Within r2SCAN molecular dynamics, the recoil ejection of InF from the surface of surface of amorphous InGaZnO4, initially bare, where 0.9 O per nm² are each replaced by 2 F (kick along the outward normal to the group InF as a whole with ligands that it shared with its neighbours, which has 3 In-O and 1 F-Ga bonds to the surface and whose In lies 1.10 Å below the highest atom, 1.16 nm² cell at 0 K, one trajectory after a recoil of 13.1 eV) (remark: a learned potential made the glass) is found to have a magnetic moment within the InF's atomic spheres (at 13.51 fs) of 0.00 μB, a magnetic moment within the InF's atomic spheres (at 24.61 fs) of 0.00 μB, a magnetic moment within the InF's atomic spheres (at 39.52 fs) of 0.00 μB, a magnetic moment within the InF's atomic spheres (at 55.83 fs) of 0.30 μB, a magnetic moment within the InF's atomic spheres (at 78.43 fs) of 0.48 μB and a magnetic moment within the InF's atomic spheres (at 102.43 fs) of 0.44 μB.